{"formula": "amorphous SiO2 surface with 4.1 OH groups per nm²", "case": "band of the O-H stretch of hydrogen-bonded OH bonded to Si (the 2nd highest in wavenumber of 3 such; one mode per cell) at the reacting site after the step O-H* + Hf(NEtMe)4 → O-Hf(NEtMe)3* + HNEtMe, supercell cross-section 1.5 nm²", "xc": "r²SCAN+rVV10", "remark": "such values missed their lab check in r2SCAN+rVV10; one small patch, and a learned potential made the glass; the product may have lower forms; rough for a hydrogen-bonded group", "anharmonic wavenumber (Morse estimate) [cm-1]": 3078}